Relaxed structures from a DFT study of interstitial Zn at the As core of the Frank partial of vacancy type in GaAs (F-43m)

They can include metastable forms and reference structures, such as a clean host or a free molecule. Learned potentials proposed many of the starting structures, and made any amorphous part.

The defect in the dipole's cell (As308Ga308Zn), relaxed in r2SCAN:
617
Lattice="21.3215 -21.2769 -1.8854 20.0624 21.2769 1.9412 0 0 16.0337" pbc="T T T"
As 26.291 -8.581 0.046
Ga 28.533 -7.602 0.024
Ga 7.853 -6.659 0.046
As 21.712 -5.312 0.049
As 28.508 -5.196 0.028
Ga 24.011 -4.543 0.044
As 7.898 -4.189 0.033
Ga 30.556 -3.878 0.045
Ga 10.266 -3.681 -0.03
Ga 3.346 -2.96 0.035
As 24.106 -2.108 0.035
Ga 29.545 -1.695 0.038
Ga 26.367 -1.22 0.025
Ga 12.636 -0.764 -0.029
As 3.492 -0.474 0.048
As 19.102 -18.347 0.096
Ga 21.487 -17.581 0.101
As 21.578 -15.119 0.082
Ga 23.935 -14.338 0.078
Ga 16.943 -14.108 0.083
As 23.969 -11.875 0.064
As 17.001 -11.644 0.074
Ga 19.346 -10.954 0.071
Ga 26.29 -11.041 0.056
Ga 12.427 -10.411 0.08
As 19.381 -8.504 0.063
As 12.445 -7.957 0.09
Ga 21.703 -7.758 0.058
As 33.071 -7.468 0.054
Ga 14.816 -7.41 0.062
Ga 35.27 -6.271 0.068
As 14.855 -4.979 0.056
Ga 17.199 -4.34 0.056
As 35.279 -3.742 0.061
Ga 37.635 -2.857 0.064
As 17.257 -1.919 0.072
Ga 19.573 -1.175 0.051
As 37.709 -0.36 0.055
Zn 12.551 1.875 1.399
As 9.562 9.961 1.942
Ga 29.692 -10.6 2.042
As 29.755 -8.139 2.044
As 25.154 -5.314 2.044
Ga 27.411 -4.379 2.033
As 31.889 -4.27 2.049
Ga 13.723 -4.09 2.033
As 4.499 -3.836 2.037
Ga 6.889 -3.17 2.039
As 20.693 -2.021 2.048
As 27.73 -1.949 2.032
Ga 23 -1.249 2.042
Ga 16.065 -1.059 2.034
As 7.169 -0.647 2.042
As 34.068 -0.307 2.046
Ga 4.801 0.321 2.03
Ga 31.879 0.993 2.031
As 23.003 1.177 2.037
As 16.144 1.342 2.002
Ga 25.307 1.957 2.031
Ga 18.45 2.089 2.008
As 4.949 2.818 2.021
As 32.156 3.476 2.023
Ga 34.54 4.028 2.027
As 25.302 4.363 2.021
As 18.526 4.52 2.03
Ga 27.647 4.929 2.018
Ga 20.818 5.297 2.02
As 7.365 6.187 1.993
As 34.649 6.515 2.017
As 27.721 7.362 2.007
As 14.003 7.622 1.991
As 20.833 7.737 1.996
Ga 30.1 7.862 2.01
Ga 16.264 8.55 1.978
Ga 23.148 8.476 2
As 30.121 10.318 2.002
As 23.177 10.919 1.988
As 16.282 11.001 1.968
Ga 11.68 11.313 1.96
Ga 25.517 11.596 1.993
Ga 18.588 11.85 1.975
As 25.551 14.043 1.982
As 18.625 14.31 1.966
Ga 20.965 15.097 1.973
As 21.038 17.558 1.965
As 22.67 -18.408 2.111
Ga 17.935 -17.495 2.099
As 25.109 -15.144 2.087
As 18.06 -15.017 2.086
Ga 20.42 -14.281 2.086
Ga 27.453 -14.29 2.083
As 20.479 -11.818 2.074
As 27.479 -11.782 2.064
As 13.545 -11.341 2.074
Ga 22.816 -11.047 2.069
Ga 15.899 -10.728 2.077
As 22.844 -8.589 2.059
As 15.926 -8.279 2.074
Ga 25.154 -7.766 2.051
As 8.955 -7.573 2.058
Ga 18.272 -7.629 2.066
Ga 11.308 -6.977 2.067
Ga 31.892 -6.781 2.056
As 18.299 -5.191 2.062
As 11.32 -4.492 2.076
Ga 20.613 -4.457 2.053
Ga 34.055 -2.937 2.056
As 13.674 -1.673 2.061
Ga 38.949 0.451 2.057
Ga 7.339 3.638 2.054
As 11.795 4.09 2.057
Ga 13.963 5.215 2.051
Ga 9.574 7.465 2.059
As 12.653 1.421 3.724
As 12.447 -7.944 4.048
Ga 28.516 -7.572 4.048
As 28.498 -5.174 4.046
Ga 24.017 -4.546 4.05
Ga 3.349 -2.958 4.035
As 24.11 -2.112 4.047
As 17.23 -1.896 4.027
Ga 29.545 -1.693 4.018
Ga 19.55 -1.165 4.03
Ga 26.373 -1.227 4.046
As 3.499 -0.473 4.011
Ga 1.158 0.396 4.003
As 30.542 0.501 4.039
Ga 35.36 0.514 4.041
As 26.409 1.153 4.041
As 19.531 1.266 4.035
Ga 21.84 2.017 4.019
Ga 14.97 2.109 4.016
As 35.615 3.045 4.036
Ga 3.735 3.657 4.01
As 28.737 4.121 4.04
As 21.91 4.45 4.028
Ga 31.124 4.479 4.038
Ga 24.217 5.191 4.039
Ga 17.384 5.336 4.026
As 10.842 6.695 3.966
As 31.208 6.937 4.02
Ga 33.572 7.477 4.023
As 24.265 7.621 4.002
As 17.409 7.769 3.991
Ga 12.735 8.228 3.985
Ga 26.605 8.273 3.99
Ga 19.71 8.576 3.997
As 12.877 10.683 3.968
As 26.636 10.707 3.991
As 19.734 11.026 3.983
Ga 29.011 11.244 4.003
Ga 15.104 11.755 3.973
Ga 22.061 11.791 3.988
As 15.141 14.239 3.961
As 22.111 14.249 3.979
Ga 24.464 14.965 3.988
Ga 17.456 15.122 3.967
As 17.499 17.593 3.957
Ga 19.866 18.396 3.964
As 19.967 20.873 3.955
As 19.102 -18.347 4.108
Ga 21.486 -17.584 4.115
As 21.575 -15.121 4.095
Ga 23.93 -14.341 4.093
Ga 16.941 -14.114 4.087
As 23.963 -11.876 4.076
As 17.002 -11.649 4.078
Ga 19.347 -10.956 4.076
Ga 26.279 -11.036 4.066
Ga 12.435 -10.399 4.063
As 26.285 -8.576 4.06
As 19.383 -8.505 4.067
Ga 21.706 -7.759 4.062
Ga 14.81 -7.371 4.071
As 33.068 -7.444 4.069
Ga 7.845 -6.652 4.061
Ga 35.27 -6.26 4.072
As 21.716 -5.314 4.054
As 14.832 -4.929 4.065
Ga 17.183 -4.32 4.054
As 7.883 -4.18 4.066
Ga 30.555 -3.874 4.05
As 35.278 -3.734 4.061
Ga 37.635 -2.852 4.071
As 37.709 -0.356 4.06
As 8.534 2.665 4.061
As 15.111 4.502 4.059
Ga 10.248 -3.668 4.186
Ga 12.704 -0.877 4.214
Ga 8.26 0.146 4.16
Ga 10.983 3.283 4.245
As 10.33 -1.263 4.833
Ga 28.623 1.831 4.794
Ga 9.544 7.526 5.806
As 9.542 10.015 5.931
Ga 29.676 -10.588 6.035
As 4.468 -3.847 6.047
As 20.66 -2.026 6.042
As 27.753 -1.943 6.046
Ga 22.974 -1.259 6.042
Ga 4.666 0.354 6.038
Ga 31.937 0.872 6.041
As 22.938 1.168 6.019
Ga 25.22 1.914 6.024
Ga 18.395 2.103 6.045
As 4.944 2.837 6.012
As 32.153 3.412 6.031
Ga 7.361 3.661 6.037
Ga 34.525 4.019 6.038
As 25.341 4.342 6.022
As 18.491 4.53 6.043
Ga 27.671 5.061 6.022
Ga 20.793 5.29 6.027
As 7.357 6.21 5.954
As 34.646 6.506 6.03
As 27.706 7.458 6.013
As 13.984 7.551 5.969
As 20.844 7.731 5.996
Ga 30.103 7.881 6.018
Ga 16.237 8.517 5.996
Ga 23.156 8.477 6.003
As 30.129 10.334 6.011
As 23.178 10.918 5.993
As 16.277 10.979 5.978
Ga 11.67 11.343 5.955
Ga 25.521 11.578 6
Ga 18.582 11.841 5.985
As 25.55 14.03 5.994
As 18.623 14.304 5.973
Ga 20.963 15.095 5.979
As 21.04 17.557 5.969
As 22.683 -18.405 6.124
Ga 17.929 -17.494 6.107
As 25.123 -15.14 6.1
As 18.055 -15.016 6.095
Ga 20.413 -14.28 6.094
Ga 27.477 -14.293 6.076
As 20.476 -11.817 6.081
As 27.475 -11.783 6.074
As 13.536 -11.32 6.081
Ga 22.811 -11.044 6.077
Ga 15.897 -10.735 6.077
As 22.843 -8.587 6.067
As 15.924 -8.289 6.065
As 29.753 -8.126 6.056
Ga 25.151 -7.76 6.063
As 8.966 -7.582 6.064
Ga 18.268 -7.63 6.067
Ga 11.351 -7.105 6.081
Ga 31.885 -6.758 6.065
As 25.156 -5.31 6.055
As 18.291 -5.193 6.054
As 11.408 -4.68 6.088
Ga 20.606 -4.461 6.053
Ga 27.411 -4.37 6.054
As 31.884 -4.248 6.063
Ga 13.756 -4.072 6.106
Ga 6.834 -3.16 6.066
Ga 34.069 -2.946 6.066
Ga 16.208 -1.043 6.066
As 6.926 -0.623 6.085
As 34.129 -0.335 6.055
Ga 38.957 0.45 6.066
As 16.07 1.36 6.082
Ga 13.878 5.115 6.073
As 13.88 -1.65 6.176
As 12.055 3.522 6.415
Ga 28.622 1.833 7.263
As 10.377 -1.196 7.351
As 10.633 6.978 7.892
As 7.913 -4.173 8.048
Ga 10.277 -3.625 7.989
As 24.11 -2.112 8.042
Ga 26.373 -1.223 8.037
Ga 8.335 0.233 7.965
Ga 1.157 0.399 8.041
As 30.536 0.506 8.04
As 26.409 1.156 8.014
As 19.587 1.251 8.011
Ga 21.881 2.016 8.032
As 8.587 2.858 8.046
As 35.612 3.042 8.043
Ga 3.757 3.661 8.014
As 28.737 4.125 8.008
As 21.921 4.449 8.022
Ga 31.125 4.481 8.019
Ga 24.225 5.192 8.007
As 31.209 6.939 8.021
Ga 33.569 7.491 8.028
As 24.263 7.621 8.012
As 17.447 7.778 7.989
Ga 12.811 8.216 7.964
Ga 26.604 8.271 8.034
Ga 19.738 8.583 7.996
As 12.864 10.678 7.961
As 26.632 10.703 8.015
As 19.745 11.03 7.988
Ga 29.004 11.241 8.013
Ga 15.101 11.757 7.972
Ga 22.068 11.792 7.996
As 15.138 14.245 7.966
As 22.107 14.247 7.987
Ga 24.456 14.959 7.992
Ga 17.458 15.126 7.973
As 17.502 17.598 7.964
Ga 19.874 18.401 7.972
As 19.991 20.878 7.963
As 19.097 -18.346 8.114
Ga 21.48 -17.58 8.116
As 21.571 -15.118 8.1
Ga 23.924 -14.334 8.093
Ga 16.943 -14.109 8.097
As 23.958 -11.871 8.084
As 17.002 -11.645 8.084
Ga 19.347 -10.955 8.083
Ga 26.273 -11.03 8.073
Ga 12.428 -10.413 8.098
As 26.283 -8.572 8.07
As 19.382 -8.505 8.071
As 12.447 -7.96 8.107
Ga 21.705 -7.759 8.069
Ga 28.517 -7.577 8.066
Ga 14.821 -7.422 8.077
As 33.065 -7.44 8.072
Ga 7.861 -6.643 8.062
Ga 35.272 -6.259 8.083
As 21.715 -5.314 8.056
As 28.498 -5.176 8.064
As 14.864 -4.998 8.077
Ga 24.015 -4.545 8.057
Ga 17.202 -4.341 8.067
Ga 30.553 -3.872 8.071
As 35.278 -3.733 8.078
Ga 3.35 -2.953 8.051
Ga 37.636 -2.853 8.08
As 17.26 -1.922 8.079
Ga 29.544 -1.69 8.061
Ga 19.572 -1.179 8.065
Ga 12.708 -0.616 8.096
As 3.495 -0.468 8.062
As 37.708 -0.357 8.072
Ga 35.359 0.512 8.068
As 15.117 4.518 8.096
Ga 17.39 5.348 8.063
Ga 14.971 2.113 8.173
Ga 10.693 4.502 8.155
As 12.615 1.731 8.822
Ga 9.451 7.61 9.882
As 9.514 10.066 9.948
Ga 6.893 -3.165 10.049
As 7.168 -0.649 10.035
Ga 4.806 0.323 10.042
Ga 31.876 0.995 10.05
As 23.036 1.174 10.019
As 16.288 1.301 10.032
Ga 25.331 1.958 10.031
Ga 18.553 2.093 10.032
As 4.961 2.824 10.035
As 32.154 3.477 10.04
Ga 7.366 3.625 10.029
Ga 34.539 4.028 10.045
As 25.309 4.364 10.028
As 18.553 4.521 10.036
Ga 27.651 4.93 10.032
Ga 20.839 5.304 10.03
As 7.345 6.201 9.988
As 34.648 6.514 10.034
As 27.723 7.363 10.022
As 14.088 7.664 9.958
As 20.847 7.743 10.011
Ga 30.101 7.862 10.027
Ga 23.159 8.482 10.015
Ga 16.336 8.585 9.986
As 30.121 10.318 10.019
As 23.184 10.925 10.003
As 16.305 11.027 9.979
Ga 11.677 11.351 9.953
Ga 25.523 11.604 10.009
Ga 18.609 11.866 9.989
As 25.559 14.052 9.999
As 18.634 14.322 9.981
Ga 20.973 15.104 9.989
As 21.042 17.564 9.982
As 22.666 -18.409 10.124
Ga 17.932 -17.494 10.117
As 25.103 -15.144 10.1
As 18.057 -15.016 10.104
Ga 20.417 -14.28 10.105
Ga 27.44 -14.28 10.076
As 20.475 -11.816 10.092
As 27.464 -11.777 10.083
As 13.546 -11.345 10.09
Ga 22.81 -11.045 10.089
Ga 15.903 -10.741 10.091
Ga 29.671 -10.596 10.079
As 22.839 -8.586 10.078
As 15.934 -8.297 10.085
As 29.749 -8.136 10.08
Ga 25.148 -7.762 10.076
As 8.958 -7.568 10.073
Ga 18.277 -7.639 10.077
Ga 11.31 -6.976 10.082
Ga 31.889 -6.777 10.082
As 25.149 -5.31 10.067
As 18.311 -5.205 10.066
As 11.329 -4.491 10.084
Ga 20.622 -4.466 10.063
Ga 27.405 -4.371 10.068
As 31.886 -4.267 10.075
Ga 13.74 -4.136 10.065
As 4.503 -3.834 10.053
Ga 34.054 -2.935 10.076
As 20.709 -2.031 10.051
As 27.727 -1.942 10.06
As 13.72 -1.741 10.072
Ga 23.013 -1.253 10.051
Ga 16.098 -1.091 10.068
As 34.066 -0.306 10.064
Ga 38.947 0.451 10.074
Ga 13.999 5.27 10.118
As 11.568 4.786 10.543
As 12.809 1.46 11.35
As 10.836 6.886 11.746
Ga 12.882 8.288 11.932
Ga 3.348 -2.961 12.048
As 17.274 -1.934 12.041
Ga 29.543 -1.694 12.042
Ga 19.588 -1.185 12.044
As 3.494 -0.477 12.018
Ga 1.154 0.395 12.018
As 19.664 1.244 12.014
Ga 21.938 2.02 12.019
Ga 15.115 2.102 11.974
Ga 3.729 3.656 12.012
As 21.942 4.454 12.034
Ga 17.459 5.347 12.04
As 31.207 6.935 12.037
Ga 33.571 7.474 12.041
As 24.274 7.629 12.02
As 17.439 7.78 12.009
Ga 26.612 8.279 12.007
Ga 19.737 8.587 12.017
As 12.883 10.72 11.962
As 26.64 10.713 12.007
As 19.746 11.035 12
Ga 29.014 11.248 12.02
Ga 15.126 11.771 11.981
Ga 22.072 11.798 12.005
As 15.145 14.249 11.974
As 22.117 14.254 11.995
Ga 24.47 14.969 12.004
Ga 17.462 15.127 11.982
As 17.499 17.596 11.973
Ga 19.867 18.397 11.98
As 19.965 20.874 11.97
As 19.101 -18.347 12.124
Ga 21.486 -17.584 12.131
As 21.577 -15.121 12.113
Ga 23.933 -14.341 12.113
Ga 16.941 -14.116 12.107
As 23.96 -11.876 12.097
As 17.001 -11.653 12.098
Ga 19.345 -10.957 12.096
Ga 26.276 -11.039 12.093
Ga 12.435 -10.403 12.079
As 26.282 -8.578 12.082
As 19.381 -8.507 12.087
As 12.451 -7.95 12.061
Ga 21.703 -7.759 12.083
Ga 28.517 -7.582 12.086
As 33.071 -7.466 12.082
Ga 14.822 -7.408 12.088
Ga 7.857 -6.638 12.077
Ga 35.272 -6.267 12.09
As 21.714 -5.314 12.074
As 28.497 -5.181 12.075
As 14.862 -4.979 12.072
Ga 24.013 -4.544 12.071
Ga 17.208 -4.351 12.067
As 7.904 -4.163 12.078
Ga 30.553 -3.876 12.078
As 35.279 -3.739 12.078
Ga 37.635 -2.854 12.089
As 24.108 -2.11 12.067
Ga 26.369 -1.22 12.067
Ga 12.724 -0.817 12.136
As 37.707 -0.358 12.077
As 30.539 0.501 12.059
Ga 35.357 0.512 12.06
As 26.405 1.159 12.061
As 8.556 2.607 12.053
Ga 11.051 3.011 12.12
As 35.613 3.044 12.054
As 28.735 4.119 12.059
As 15.193 4.495 12.065
Ga 31.122 4.478 12.057
Ga 24.24 5.2 12.05
Ga 10.275 -3.651 12.188
Ga 8.24 0.107 12.159
As 10.357 -1.225 12.825
Ga 28.619 1.829 12.818
As 7.324 6.154 13.944
Ga 9.522 7.358 13.876
As 9.587 9.896 13.889
Ga 4.651 0.337 14.048
As 16.306 1.331 13.968
Ga 18.581 2.103 14
As 4.928 2.82 14.011
As 32.151 3.412 14.049
Ga 7.338 3.61 14.011
As 25.344 4.347 14.044
As 18.564 4.531 14.044
Ga 27.673 5.062 14.042
Ga 20.848 5.306 14.038
As 34.645 6.505 14.048
As 27.708 7.459 14.031
As 13.986 7.567 13.974
As 20.859 7.745 14.02
Ga 30.103 7.881 14.035
Ga 16.26 8.528 14.007
Ga 23.17 8.489 14.023
As 30.129 10.333 14.027
As 23.187 10.929 14.012
As 16.278 10.986 13.993
Ga 11.684 11.313 13.972
Ga 25.531 11.588 14.017
Ga 18.588 11.844 14.001
As 25.56 14.041 14.011
As 18.623 14.306 13.99
Ga 20.965 15.094 13.995
As 21.038 17.557 13.985
As 22.685 -18.408 14.137
Ga 17.931 -17.495 14.125
As 25.137 -15.147 14.114
As 18.056 -15.016 14.114
Ga 20.415 -14.28 14.113
Ga 27.501 -14.311 14.116
As 20.476 -11.817 14.102
As 27.491 -11.807 14.084
As 13.535 -11.321 14.098
Ga 22.81 -11.044 14.099
Ga 15.897 -10.74 14.1
Ga 29.734 -10.698 14.052
As 22.839 -8.586 14.088
As 15.927 -8.297 14.094
As 29.78 -8.207 14.057
Ga 25.147 -7.76 14.083
As 8.969 -7.579 14.079
Ga 18.27 -7.636 14.091
Ga 11.356 -7.108 14.091
Ga 31.891 -6.79 14.083
As 25.152 -5.309 14.076
As 18.296 -5.201 14.083
As 11.422 -4.681 14.091
Ga 20.608 -4.465 14.077
Ga 27.406 -4.366 14.074
As 31.89 -4.273 14.077
Ga 13.78 -4.094 14.079
As 4.463 -3.853 14.061
Ga 6.83 -3.178 14.079
Ga 34.069 -2.955 14.083
As 20.67 -2.03 14.07
As 27.746 -1.939 14.068
As 13.905 -1.666 14.096
Ga 22.98 -1.256 14.066
Ga 16.251 -1.071 14.066
As 6.913 -0.643 14.093
As 34.127 -0.339 14.072
Ga 38.955 0.449 14.083
Ga 31.937 0.871 14.06
As 22.954 1.17 14.057
Ga 25.231 1.918 14.056
Ga 34.523 4.018 14.056
Ga 14.017 5.145 14.068
As 11.954 3.723 14.283
As 12.95 1.591 15.09
Ga 28.619 1.831 15.291
As 10.314 -1.25 15.351
Ga 15.19 2.166 15.94
Ga 8.29 0.204 15.985
As 26.405 1.16 16.05
Ga 3.76 3.656 16.031
As 28.736 4.126 16.029
Ga 31.124 4.48 16.038
Ga 24.228 5.194 16.032
Ga 17.463 5.366 16.049
As 10.634 6.884 15.953
As 31.208 6.938 16.038
Ga 33.569 7.49 16.045
As 24.266 7.624 16.033
As 17.437 7.791 16.013
Ga 12.81 8.172 15.995
Ga 19.734 8.591 16.017
As 12.858 10.645 15.982
As 26.634 10.705 16.033
As 19.743 11.035 16.008
Ga 29.006 11.242 16.03
Ga 15.094 11.742 15.993
Ga 22.068 11.793 16.014
As 15.136 14.233 15.983
As 22.105 14.246 16.004
Ga 24.454 14.955 16.008
Ga 17.455 15.119 15.991
As 17.5 17.593 15.981
Ga 19.872 18.398 15.989
As 19.99 20.876 15.979
Ga 1.155 0.396 16.058
As 30.536 0.502 16.058
Ga 35.36 0.51 16.084
As 19.589 1.256 16.056
Ga 21.883 2.018 16.071
As 8.496 2.829 16.052
As 35.614 3.041 16.06
Ga 10.519 4.408 16.108
As 21.926 4.452 16.051
As 15.197 4.55 16.086
Ga 26.606 8.273 16.052
